Crystal, Symmetry, Method, Total magnetic moment per atom [μ_B/atom]
Tl2CdBrCl3, Ama2, PBE, 0.00
K3TaMn2As4, Cm, r²SCAN+rVV10, 0.00
SrLaSi4, "I-4m2, tetragonal", r2SCAN, 0.00
TlRh2SbO6, R-3, r²SCAN+rVV10, 0.00
NaAu, "P6_3/mmc, hexagonal", r2SCAN, 0.00
Pt2B, "Pnnm, orthorhombic", r2SCAN, 0.00
LaFeN2, "P3_121, trigonal", r2SCAN, 0.00
Hf2TaB2C2, Immm, PBE, 0.00
Ni4CuAl3, "Im-3m, cubic", PBE, 0.00
MnBe4Zn, "F-43m, cubic", r2SCAN, 0.54
Cs2CuBr4, "Pnma, orthorhombic", r²SCAN+rVV10, 0.00
KC2N3, "Amm2, orthorhombic", r2SCAN, 0.00